Simulation summary

Task: estimate the DFT (r2SCAN) result for Sc₆Zn₂ON (space group Fm3̄m).
Answer: bulk modulus B0 111 GPa